[DFT-HSE06] In₃PO₄ (No. 173): electronic dielectric constant = 6.40, refraction index = 2.53, birefringence Δn = 0.441, reflectance in the transparent region below the gap = 0.188, electronic part of the polarisability (α_el) = 22.3 Å³ per formula unit